LaNiGa (P21/c, #14), (010) face, outermost layer Ni, subsurface LaGa; DFT-r2SCAN; Ni surface-atom displacement along the outward normal, referenced to the slab center: -0.27 Å